ZrTe2 (zirconium(IV) telluride) in P-3m1 was studied in r²SCAN, where its density of electronic states g(E) within roughly 0.2 eV on either side of the Fermi level equals 0.274 states/eV per atom and its mean magnitude of the group velocity on the Fermi surface equals 5.138 10⁵ m/s.